First-principles data

When ordered Cu2Se2.5S0.5 [Pmmn] is calculated with r2SCAN meta-GGA, the formation energy per atom is -0.1 eV atom⁻¹.

When Ga6Ba5O14 [Cmc21] is calculated with r2SCAN+rVV10, an upper bound, the stabilisation energy of the polar phase relative to the non-polar reference is -7.0 meV per atom and the polarization switching barrier is 119.6 meV per atom.

We ran HSE06 hybrid DFT on RbCu2TaS4 [Ama2] and found that its calculated minimum direct energy gap is 3.17 eV, its theoretical density is 4.25 g/cm^3 and its energy relative to competing phases is -10 meV per atom.

When ordered CdSnAs1.5P0.5 [C2] is calculated with r2SCANh, the calculated E_gap is 0.6 eV.

When Cd4ZnO5 [I-4] is calculated with Boltzmann equation in r2SCAN, the coherence fraction κC/(κP + κC) at 300 K from r2SCAN BTE calculations is 2.55 %, the κL anisotropy (max/min) at 300 K from the r²SCAN phonon BTE is 1.07, the κ_lat along the lowest-conductivity axis (T = 300 K, BTE, r²SCAN) is 7.49 W/mK, the mean relative phonon linewidth at 300 K (r2SCAN) is 1.3 % and the average lattice thermal conductivity at 300 K from the Boltzmann transport equation with r2SCAN is 7.84 W/mK.

When Ga5Cu3Sr2 [Ibam] is calculated with r2SCAN, from the optical spectrum, the plasma frequency of the conduction electrons is 4.63 eV.

We ran AMSET without the carriers' screening of phonons (r2SCAN's bands fitted to HSE06's, with spin-orbit coupling) on Cu2CaS2 [P-3m1] and found that its μn at 600 K from AMSET is 74 cm² V⁻¹ s⁻¹, its peak n-type thermoelectric power factor S²σ at 600 K from AMSET is 4.5 μW/(cm K²), its thermoelectric power from AMSET for 10¹⁹ electrons/cm³ at 600 K is -207 μV/K, its ZT at optimal n-type doping (T = 600 K, assumed κL) is 0.22, its AMSET-calculated n-type mobility at 600 K along the axis with the second-highest mobility is 68 cm² V⁻¹ s⁻¹ and its polar optical phonon scattering rate of electrons in the pure crystal at 600 K is 87.8 per ps.

When AlNi4U [F-43m] is calculated with DFT-LDA, the volume per atom is 13 Å³ per atom.

We ran r2SCAN meta-GGA on rutile-type ZrO2 [P42/mnm] and found that its formation energy per atom is -3.7 eV atom⁻¹. When ZrO2 (phase not stated) is measured, the formation enthalpy is -1097 kJ/mol (298 K).

When BaAgTeF [P4/nmm] is calculated with HSE06 hybrid DFT, the calculated E_gap is 2.5 eV.

When Co8H [P-3m1] is calculated with r2SCAN meta-GGA, the maximum local magnetic moment is 1.98 μB, the magnetization is 1.87 T, the modulus of the electron spin polarization P(EF) is 65 % and the energy of the lowest non-ferromagnetic order relative to the ferromagnetic state is 141 meV per magnetic atom.

When GaFe4 [I4/m] is calculated with r2SCAN+DMFT at 600 K with a fixed double counting, the relative change in resistivity for a tenfold reduction in the assumed scattering rate is 5 %, the paramagnetic-state power factor at 600 K from dynamical mean-field theory is 0.0 μW/(cm K²) and the electronic thermal conductivity at 600 K from DMFT is 13.4 W/mK.

When SnNiF4 [P-1] is calculated with Boltzmann equation in r2SCAN+U, the κC/(κP + κC) at T = 300 K (r2SCAN+U phonon BTE) is 35.50 % and the average phonon linewidth-to-frequency ratio at 300 K from the Boltzmann transport equation with r2SCAN+U is 7.13 %.

When CaSi2O5 [Pbam] is calculated with HSE06 hybrid DFT, the HSE06 lattice thermal conductivity in the a direction at 300 K from the phonon BTE is 11.96 W/mK, the lattice thermal conductivity κb at 300 K from HSE06 BTE calculations is 19.08 W/mK, the κL along c at 300 K (HSE06, phonon BTE) is 14.77 W/mK, the Λ50 at 300 K (phonon BTE, HSE06) is 56.5 nm, the average isotopically pure lattice thermal conductivity at 300 K (BTE, HSE06) is 15.49 W/mK and the four-phonon scattering rate normalized to the total rate for heat-carrying phonons at 300 K (BTE at the HSE06 level) is 2.9 %.

When ordered Cs0.6Na0.4I [Immm] is calculated with r2SCAN+rVV10, the formation energy per atom is -1.6 eV atom⁻¹.

When Au2ThSi2 [I4/mmm] is calculated with r2SCAN meta-GGA, the avg. imaginary dielectric constant from band-to-band transitions (800–2500 nm) is 26.5, the mean absorption cross section per unit volume of a small sphere in water at wavelengths from 700 to 1350 nm is 5.1 μm² per μm³ and the mean absorption cross section per unit volume of a small sphere in water at wavelengths from 400 to 700 nm is 12.2 μm² per μm³.